DFT results

Task: estimate the rev-vdW-DF2 result for Hf(HBr)NBr$_2$* on Hf/N-terminated HfN(100).
Answer: Hf-N bond length within the adsorbate 1.86 Å